First-principles data

oxygen vacancy in amorphous InGaZnO4 (cooling rate 3 K/ps), averaged over oxygen sites bound to 1 indium, 1 gallium and 2 zinc atoms
functional: r2SCAN meta-GGA
remark: a learned potential made the glass; not checked against measurements
site energy relative to the O-site mean in charge state +2: 0.12 eV

oxygen vacancy in amorphous In–Ga–Zn–O (In:Ga:Zn = 2:1:1), mean over O sites coordinated by 2 In and 1 Ga
functional: r2SCAN meta-GGA
remark: a learned potential made the glass; not checked against measurements
site energy relative to the O-site mean in charge state +2: 0.06 eV